Computed values

PBEsol with a finer k-mesh on r2SCAN+rVV10 geometries gives a shorted FeCAP made of (111)-oriented Pca21 Hf<sub>0.5</sub>Zr<sub>0.5</sub>O<sub>2</sub> and Ru(0001) electrodes (6 cation planes thick, ordered alloy, hcp Ru strained to fit the film, abrupt single-domain model, polarization counted from cubic fluorite, with In in place of all the outermost cations and 1/2 O removed for each outermost cation at its top interface, polarized away from the top interface) (remark: the same calculation in HSE06 missed its lab check) a Φ<sub>n</sub> (P pointing away from the interface) of 2.38 eV, an n-type Schottky barrier with polarisation pointing towards the interface of 1.72 eV, a Schottky barrier for holes Φ<sub>Bp</sub> (P away from the contact) of 1.59 eV and a depth of the valence-band maximum below the electrode Fermi level (P toward the interface) of 2.25 eV.
PBEsol ΔSCF on r2SCAN+rVV10 geometries predicts that a surface Hf atom (bonded to 6 O, and to O of the adsorbate; 1.8 Å below the adsorbate-free surface's top heavy atom) beside intact adsorbed SiMe3(OH) on hydroxylated (-111) face of monoclinic-phase HfO<sub>2</sub> bearing 2.3 terminal and 2.3 bridging OH groups per square nanometer (coverage 0.76 per nm²) (remark: its lab check passed, but had no case like this; its calibration, in a metal, may not carry over; less sure for a transition metal in a compound) has a Hf 4f7/2 BE (vs. E<sub>vac</sub> of the adsorbate-free surface, one-point calibration to experiment) of 21.15 eV.
PBEsol ΔSCF on r2SCAN geometries gives the vacancy-lithium pair (V<sub>N</sub>–Li<sub>Ga</sub>) in alpha-GaN (charge -1, atom: Li with 3 N at 1.95 Å, part of the defect) (remark: such values missed their lab check, which had only other elements) a Li 1s core-level binding energy shift relative to substitutional Li on the Ga site in charge state -2 of 0.94 eV.
r2SCAN molecular dynamics gives one impact of a neutral 75 eV Ar atom on (100)-oriented Si slab with a 2×1 reconstruction and every dimer atom singly terminated by Cl (incident along the normal, aimed at a point 0.1 Å from the highest atom, which is Cl, on a line that passes 0.10 Å from Cl 1.9 Å above the top and 0.67 Å from Si at the top, slab at 0 K, depths below the host's highest atom, negative above it) (remark: one trajectory, not a mean) a ΔE<sub>pot</sub> at 37.2 fs of 9.64 eV, a ΔE<sub>pot</sub> at 69.6 fs of 27.94 eV, a ΔE<sub>pot</sub> at 152.2 fs of 47.03 eV, a ΔE<sub>pot</sub> at 236.2 fs of 44.85 eV, a ΔE<sub>pot</sub> at 278.2 fs of 39.99 eV and a ΔE<sub>pot</sub> at 362.2 fs of 34.81 eV.